First-principles data

| compound | symmetry | method | g(E_F) [per eV per atom] |
|---|---|---|---|
| La3Ga8Al3 | Immm, no. 71 | r2SCAN meta-GGA | 0.27 |
| SrAgAl | Pnma | r2SCAN meta-GGA | 0.35 |
| TiTaCr | Imma, no. 74 | r2SCAN meta-GGA | 1.21 |
| Zr6C5 | C2/c | r2SCAN meta-GGA | 0.26 |
| Sm2Ru5Ga9 | I4/mmm | r2SCAN meta-GGA | 0.20 |
| NiCu2Au2 | C2/m | r2SCAN meta-GGA | 0.44 |
| Ti8Au2C3N3 | P-3m1, no. 164 | r2SCAN meta-GGA | 0.22 |
| Mg2Co3P | P63/mmc | r2SCAN meta-GGA | 0.37 |
| Hf3Pd2Ga4 | C2/m, no. 12 | r2SCAN meta-GGA | 0.63 |
| TiCoIrGa | F-43m, no. 216 | r2SCAN meta-GGA | 0.30 |
| Ba2Mg12In5 | R-3m, no. 166 | r2SCAN meta-GGA | 0.31 |
| Mg2Rh12B7 | P-6, no. 174 | r2SCAN meta-GGA | 0.38 |